Calculated properties

* MgTi2Pt2 (space group P4/mbm), (100) slab, film 3.8 angstroms in thickness: optB88-vdW (remark: doubtful: it includes the strain energy of another functional's geometry) surface energy per unit area 1.98 J/m^2
* LaIr2Al2 (space group P4/nmm), (100) slab, film 12.8 angstroms in thickness: PET-OMat-S (machine-learned potential) surface energy per unit area 1.39 J/m^2
* Rb2NiH4 (space group I4/mmm), (100) surface, 5.9 Å film: HSE06 hybrid DFT surface energy per unit area 0.21 J/m^2
* MgLaRhGe2 (space group I-4m2), (100) slab, film 8.3 angstroms in thickness: HSE06 hybrid DFT (remark: doubtful: it includes the strain energy of another functional's geometry) surface energy per unit area 1.31 J/m^2
* SrMgAu2Ge2 (space group P-3m1), (11-20) slab, film 11.1 angstroms in thickness: DFT (PBEsol) surface energy per unit area 0.94 J/m^2
* MoPt3Ni3 (space group P63/m), (0001) slab, film 6.4 angstroms in thickness: SevenNet-l3i5 (machine-learned potential) surface energy per unit area 1.82 J/m^2
* Fe2Co3Ni2 (space group C2/m), (100) surface, 7.7 Å film: EAM (force field) surface energy per unit area 2.10 J/m^2
* Sr2La2O5 (space group Cmce), (001) surface, 13.6 Å film: r2SCAN meta-GGA surface energy per unit area 1.41 J/m^2
* PdNiCu (space group I4mm), (110) slab, film 7.5 angstroms in thickness: MACE-MPA-0 (machine-learned potential) surface energy per unit area 1.60 J/m^2
* CaPt2 (space group P63/mmc), (10-10) surface, 13.9 Å film: HSE06 hybrid DFT (remark: doubtful: it includes the strain energy of another functional's geometry) surface energy per unit area 1.30 J/m^2
* ScCoFeGe2 (space group I-4m2), (100) surface, 7.7 Å film: SevenNet-l3i5 (machine-learned potential) surface energy per unit area 1.45 J/m^2
* trigonal Na3InCl6 (space group P-31c), (0001) surface, 18.5 Å film: r2SCAN meta-GGA surface energy per unit area 0.13 J/m^2
* Mg2Pd3Zn (space group P4/mmm), (110) slab, film 6.3 angstroms in thickness: r2SCAN meta-GGA surface energy per unit area 1.32 J/m^2
* Pb3CdS4 (space group Imm2), (100) surface, 6.1 Å film: PET-MAD-S 1.6 (machine-learned potential) surface energy per unit area 0.63 J/m^2
* lithium peroxide (space group P-6m2), (11-20) slab, film 9.3 angstroms in thickness: DFT (PBEsol) surface energy per unit area 0.96 J/m^2
* SrFeRhAs2 (space group I-4m2), (100) slab, film 6.0 angstroms in thickness: PET-OMat-S (machine-learned potential) surface energy per unit area 0.98 J/m^2
* SrCa2Au (space group P4mm), (110) slab, film 8.0 angstroms in thickness: r²SCAN+SOC (remark: doubtful: it includes the strain energy of another functional's geometry) surface energy per unit area 0.52 J/m^2
* Ag4ZnIn2 (space group C2/m), (001) slab, film 14.6 angstroms in thickness: SG4 surface energy per unit area 0.71 J/m^2
* MgAgCl3 (space group R-3), (10-11) surface, 10.7 Å film: PET-MAD-S 1.6 (machine-learned potential) surface energy per unit area 0.30 J/m^2
* CaPd2SiP (space group I4mm), (100) slab, film 8.2 angstroms in thickness: DFT-LDA (remark: doubtful: it includes the strain energy of another functional's geometry) surface energy per unit area 1.33 J/m^2
* MgLaAgSi2 (space group I-4m2), (100) slab, film 4.2 angstroms in thickness: TM (remark: doubtful: it includes the strain energy of another functional's geometry) surface energy per unit area 1.34 J/m^2
* Zr2O (space group Pnnm), (110) surface, 11.4 Å film: HSEsol (remark: doubtful: it includes the strain energy of another functional's geometry) surface energy per unit area 2.26 J/m^2
* Ba5Sr4Mg (space group P4/mmm), (101) surface, 12.9 Å film: vdW-DF-cx (remark: doubtful: it includes the strain energy of another functional's geometry) surface energy per unit area 0.69 J/m^2
* Ba2CaTaO6 (space group C2/m), (010) slab, film 11.9 angstroms in thickness: HSE06 hybrid DFT (remark: doubtful: it includes the strain energy of another functional's geometry) surface energy per unit area 0.96 J/m^2
* V5Co (space group Cmmm), (010) slab, film 6.1 angstroms in thickness: vdW-DF3-opt2 (remark: doubtful: it includes the strain energy of another functional's geometry) surface energy per unit area 3.22 J/m^2
* K2LiInAs2 (space group Cmce), (010) surface, 7.8 Å film: PET-MAD-S 1.6 (machine-learned potential) surface energy per unit area 0.17 J/m^2
* V4Rh4Co (space group I4/mmm), (001) slab, film 5.5 angstroms in thickness: r²SCAN+rVV10 (remark: doubtful) surface energy per unit area 3.04 J/m^2
* La6Co2Pd (space group P-31m), (11-20) slab, film 13.9 angstroms in thickness: PET-OMat-S (machine-learned potential) surface energy per unit area 0.65 J/m^2
* Ba2CaTeO6 (space group Fm-3m), (110) slab, film 8.9 angstroms in thickness: MS0 (remark: doubtful: it includes the strain energy of another functional's geometry) surface energy per unit area 1.21 J/m^2
* ScHfCoZn (space group P4mm), (110) slab, film 9.0 angstroms in thickness: HSE06 hybrid DFT (remark: doubtful: it includes the strain energy of another functional's geometry) surface energy per unit area 1.79 J/m^2
* Pt5PdCu4 (space group P4/mmm), (101) slab, film 10.8 angstroms in thickness: DFT (PBEsol) surface energy per unit area 2.13 J/m^2
* HfSb2 (space group I4/mcm), (101) surface, 6.8 Å film: optPBE-vdW (remark: doubtful: it includes the strain energy of another functional's geometry) surface energy per unit area 0.84 J/m^2